Computed values

amorphous oxide of In and Zn in the atomic ratio 2:1, O atom (bonded to 2 In and 2 Zn; 2.85 Å from the defect) at an O vacancy (charge +2; the missing O was bonded to 3 In and 1 Zn; nearest metals In at 2.3 Å, In at 2.3 Å, In at 2.6 Å, Zn at 2.7 Å and In at 3.3 Å) by HSE06 on r2SCAN geometries (remark: such values missed their lab check; a learned potential made the glass; includes a lasting rearrangement of the glass) → ¹⁷O quadrupolar coupling constant C_Q -2.18 MHz
amorphous indium gallium zinc oxide with an atomic ratio of In:Ga:Zn = 1:3:6, O atom (bonded to 2 Ga and 1 Zn at 1.82 to 1.94 Å), melt-quench model no. 8, without defects by LAK on r2SCAN geometries (remark: such values missed their lab check; a learned potential made the glass) → ¹⁷O quadrupolar coupling constant C_Q 3.95 MHz
amorphous oxide of In and Ga in the atomic ratio 1:2, O atom (bonded to 2 In and 2 Ga; to 2 In and 1 Ga without the defect; 3.39 Å from the defect) at an O vacancy (charge +2; the missing O was bonded to 1 In and 2 Ga; nearest metals In at 2.4 Å, Ga at 2.5 Å, Ga at 2.6 Å, Ga at 2.8 Å and Ga at 3.2 Å) by LAK on r2SCAN geometries (remark: such values missed their lab check; a learned potential made the glass; includes a lasting rearrangement of the glass) → ¹⁷O quadrupolar coupling constant C_Q -1.89 MHz
amorphous oxide of Ga and Zn in the atomic ratio 2:1, O atom (bonded to 2 Ga; 3.61 Å from the defect) at interstitial H (charge -1; as H on metal; nearest metals Zn at 1.6 Å, Ga at 1.8 Å, Ga at 2.9 Å, Zn at 3.1 Å and Zn at 3.2 Å) by r2SCAN (remark: such values missed their lab check; a learned potential made the glass; usually not the lowest form at this charge) → ¹⁷O quadrupolar coupling constant C_Q -6.74 MHz, EFG asymmetry parameter η 0.41
melt-quenched amorphous InGaZnO₄ (quench rate 3 K/ps), O atom (bonded to 1 In, 1 Ga and 1 Zn; to 1 In, 1 Ga and 2 Zn without the defect; 3.56 Å from the defect) at interstitial H (charge +1; as a hydroxyl; nearest metals Zn at 2.3 Å, Zn at 2.4 Å, Zn at 2.5 Å, Ga at 2.6 Å and In at 2.9 Å) by HSE06 on r2SCAN geometries (remark: such values missed their lab check; a learned potential made the glass; includes a lasting rearrangement of the glass) → ¹⁷O quadrupolar coupling constant C_Q 4.76 MHz
amorphous In-Ga oxide (In:Ga = 1:5), O atom (bonded to 1 In and 2 Ga; to 3 Ga without the defect; 2.69 Å from the defect) at an O vacancy holding one H (charge -1; as H on metal; the missing O was bonded to 1 In and 2 Ga; nearest metals In at 1.9 Å, Ga at 2.0 Å, Ga at 2.8 Å, Ga at 3.5 Å and Ga at 3.6 Å) by HSE06 on r2SCAN geometries (remark: such values missed their lab check; a learned potential made the glass; it may ionize in a larger cell; metals trap two of the electrons, and in HSE06 such forms are almost never as stable as charge +1; the sign means little, as η is near 1) → ¹⁷O quadrupolar coupling constant C_Q 5.53 MHz
amorphous oxide of In and Ga in the atomic ratio 3:1, O atom (bonded to 3 In; 3.68 Å from the defect) at interstitial H (charge +1; as a hydroxyl; nearest metals Ga at 2.4 Å, In at 2.6 Å, In at 2.7 Å, In at 2.9 Å and In at 3.1 Å) by HSE06 on r2SCAN geometries (remark: such values missed their lab check; a learned potential made the glass; the sign means little, as η is near 1) → ¹⁷O quadrupolar coupling constant C_Q 1.88 MHz
amorphous oxide of In and Zn in the atomic ratio 5:1, O atom (bonded to 3 In and 1 Zn; 3.15 Å from the defect) at interstitial H (charge -1; as H on metal; nearest metals In at 1.9 Å, In at 2.0 Å, Zn at 2.7 Å, In at 3.2 Å and In at 3.4 Å) by LAK on r2SCAN geometries (remark: such values missed their lab check; a learned potential made the glass; usually not the lowest form at this charge; the sign means little, as η is near 1) → ¹⁷O quadrupolar coupling constant C_Q -1.72 MHz
amorphous Ga-Zn oxide (Ga:Zn = 1:5), O atom (bonded to 2 Ga and 1 Zn; 3.01 Å from the defect) at an O vacancy holding one H (charge -1; as H on metal; the missing O was bonded to 2 Ga and 1 Zn; nearest metals Ga at 1.4 Å, Ga at 1.6 Å, Zn at 1.7 Å, Zn at 3.2 Å and Zn at 3.3 Å) by r2SCAN (remark: such values missed their lab check; a learned potential made the glass; it may ionize in a larger cell; metals trap two of the electrons, and in HSE06 such forms are almost never as stable as charge +1) → ¹⁷O quadrupolar coupling constant C_Q 5.01 MHz, EFG asymmetry parameter η 0.68
amorphous oxide of In and Zn in the atomic ratio 1:2, O atom (bonded to 4 Zn; 3.18 Å from the defect) at an O vacancy (charge +2; the missing O was bonded to 2 In and 2 Zn; nearest metals Zn at 2.1 Å, Zn at 2.3 Å, In at 2.4 Å, In at 2.4 Å and Zn at 2.8 Å) by LAK on r2SCAN geometries (remark: such values missed their lab check; a learned potential made the glass; includes a lasting rearrangement of the glass) → ¹⁷O quadrupolar coupling constant C_Q 2.06 MHz
amorphous oxide of In and Zn in the atomic ratio 1:3, O atom (bonded to 4 Zn; 3.49 Å from the defect) at interstitial H (charge +1; as a hydroxyl; nearest metals Zn at 2.3 Å, Zn at 2.4 Å, Zn at 2.5 Å, Zn at 2.8 Å and In at 3.3 Å) by LAK on r2SCAN geometries (remark: such values missed their lab check; a learned potential made the glass; includes a lasting rearrangement of the glass) → ¹⁷O quadrupolar coupling constant C_Q 1.81 MHz
amorphous Ga2O3, O atom (bonded to 3 Ga at 1.84 to 2.04 Å) (the higher in coupling of 2 such), defect-free, quenched sample 7 by LAK on r2SCAN geometries (remark: such values missed their lab check; a learned potential made the glass) → ¹⁷O quadrupolar coupling constant C_Q 6.44 MHz
amorphous indium gallium zinc oxide with an atomic ratio of In:Ga:Zn = 1:3:2, O atom (bonded to 2 In and 2 Zn; 3.82 Å from the defect) at interstitial H (charge +1; as a hydroxyl; nearest metals Ga at 2.4 Å, Ga at 2.5 Å, Ga at 2.5 Å, Zn at 2.6 Å and In at 3.1 Å) by r2SCAN (remark: such values missed their lab check; a learned potential made the glass) → ¹⁷O quadrupolar coupling constant C_Q -2.13 MHz, EFG asymmetry parameter η 0.40
amorphous oxide of In and Ga in the atomic ratio 2:1, O atom (bonded to 3 In and 1 Ga; 2.80 Å from the defect) at an O vacancy (charge 0; the missing O was bonded to 2 In and 1 Ga; nearest metals Ga at 1.7 Å, In at 1.9 Å, In at 2.4 Å, In at 3.0 Å and Ga at 3.1 Å) by HSE06 on r2SCAN geometries (remark: such values missed their lab check; a learned potential made the glass) → ¹⁷O quadrupolar coupling constant C_Q 3.28 MHz
amorphous In-Ga-Zn oxide (In:Ga:Zn = 3:2:1), O atom (bonded to 1 In, 1 Ga and 1 Zn; 3.66 Å from the defect) at an O vacancy holding one H (charge -1; as H on metal; the missing O was bonded to 3 In; nearest metals In at 1.9 Å, In at 2.0 Å, In at 2.4 Å, In at 3.0 Å and Ga at 3.5 Å) by LAK on r2SCAN geometries (remark: such values missed their lab check; a learned potential made the glass; metals trap two of the electrons, and in HSE06 such forms are almost never as stable as charge +1) → ¹⁷O quadrupolar coupling constant C_Q 5.55 MHz
amorphous indium gallium zinc oxide with an atomic ratio of In:Ga:Zn = 2:3:1, O atom (bonded to 1 In and 2 Ga; 3.16 Å from the defect) at an O vacancy holding one H (charge +1; as H on metal; the missing O was bonded to 1 In, 2 Ga and 1 Zn; nearest metals Ga at 2.0 Å, Zn at 2.1 Å, In at 2.3 Å, Ga at 2.4 Å and Ga at 3.4 Å) by LAK on r2SCAN geometries (remark: such values missed their lab check; a learned potential made the glass; includes a lasting rearrangement of the glass) → ¹⁷O quadrupolar coupling constant C_Q 4.96 MHz